At the DFT-r2SCAN level, an O atom (bonded to 3 Ga; 2.46 Å from the defect) at an O vacancy holding two H (charge 0; as two H on metals; the missing O was bonded to 3 Ga; nearest metals Ga at 1.6 Å, Ga at 2.0 Å, Ga at 2.1 Å, Ga at 3.0 Å and Ga at 3.6 Å) in amorphous Ga2O3 (remark: such values missed their lab check; a learned potential made the glass) shows a ¹⁷O quadrupolar coupling constant C_Q of 5.56 MHz and an electric-field-gradient (EFG) asymmetry η of 0.06.